Computed values

Stillinger-Weber (force field) predicts that CdHgZn2Te4 (space group Cm) (+1% uniaxial strain along [100]) has an atomic volume of 31.1 Å^3/atom.